Simulation summary

Q: What does r2SCAN give for orthorhombic Y2AuIn [Amm2]?
A: The shortest Au–In bond length is 2.98 Å and the shortest Y–Au bond length is 3.06 Å.

Q: What does r2SCAN give for monoclinic SrS4O13 [C2/c]?
A: The shortest S–O bond length is 1.42 Å and the shortest Sr–O bond length is 2.55 Å.

Q: What does r2SCAN give for orthorhombic Au2ZnAl2 [Pmmn]?
A: The shortest Au–Al bond length is 2.58 Å and the shortest Au–Zn bond length is 2.61 Å.

Task: estimate the r2SCAN result for CaLaPdSn2 [C2/m].
Answer: shortest Pd–Sn bond length 2.70 Å, shortest La–Pd bond length 3.26 Å and shortest Ca–Sn bond length 3.31 Å

Q: What does r2SCAN give for monoclinic La2In3Al2 [C2/m]?
A: The shortest In–Al bond length is 2.84 Å and the shortest La–Al bond length is 3.25 Å.

Q: What does r2SCAN+rVV10 give for Sr2YHfAs4 [P2/m]?
A: The shortest Hf–As bond length is 2.75 Å, the shortest Y–As bond length is 2.88 Å and the shortest Sr–As bond length is 3.05 Å.

Q: What does r2SCAN+U give for rhombohedral NaIn2NpBr6 [R3]?
A: The shortest Np–Br bond length is 2.89 Å, the shortest Na–Br bond length is 2.93 Å and the shortest In–Br bond length is 3.26 Å.

Task: estimate the r2SCAN result for monoclinic CeWO5 [C2/c].
Answer: shortest W–O bond length 1.88 Å and shortest Ce–O bond length 2.15 Å